Simulation summary

We ran rev-vdW-DF2 on breakdown of Ru(CO)4* into Ru(CO)3* and CO* on an Ru(0001) surface carrying a preadsorbed H layer of 3.9 atoms per nm² (1.02 nm² of surface per periodic cell) (remark: this method missed its lab check on clean surfaces' barriers; a ligand is bound by another atom than usual; an adsorbed state may be short-lived; the search may have missed a lower arrangement of the layer; an earlier saddle may be higher) and found that its reaction barrier measured from the adsorbed reactant is 0.31 eV.

When the reaction MoN* → Mo* + N* on Mo(110) is calculated with optB88-vdW//rev-vdW-DF2 (remark: the same calculation in rev-vdW-DF2 missed its lab check), the reaction barrier measured from the adsorbed reactant is 0.49 eV.

We ran rev-vdW-DF2 on H loss from cyclo[CH2CH2CH2CH2CH2CH2]* to the surface, giving cyclo[CH2CH2CH2CH2CH2CH]* + H*, on Rh(111) (remark: this method missed its lab check) and found that its reaction barrier measured from the adsorbed reactant is 0.64 eV and its ETS − E(gas-phase reactant) is -0.09 eV.